First-principles data

CoCu8 (I4/mmm), (001) surface, 5.3 Å film by r2SCAN+rVV10 (remark: doubtful) => DOS near EF (about ±0.2 eV) 0.456 states/eV per atom
VSn2Se6 (R-3), sheet, 1 layer by rVV10 (remark: not the ground state; doubtful) => DOS near EF (about ±0.2 eV) 0.563 states/eV per atom
Ti4CoPd (#123) by r²SCAN => ΔHf -0.37 eV per atom
Se5S3 (P1) by HSE06+D3(BJ) (remark: doubtful) => hole effective mass mh* harmonically averaged over directions 0.342 m₀
AuInTe2 (Pbcn), neutral Li interstitial, 32-atom cell by r2SCAN+D3(BJ) => largest displacement of a host atom 0.503 angstrom
LaPdNiSb2 (#129), neutral palladium monovacancy, 30-atom supercell by HISS => DOS near EF (about ±0.4 eV) 0.329 states/eV per atom
Sn4PtS10 (C2/m), sheet, 1 layer by rev-vdW-DF2 => calculated electronic band gap 1.42 eV
Sc3Rh2PdGa3 (P31m), neutral Rh-on-Ga antisite, 27-atom cell by PBEsol => DOS near EF (about ±0.4 eV) 0.631 states/eV per atom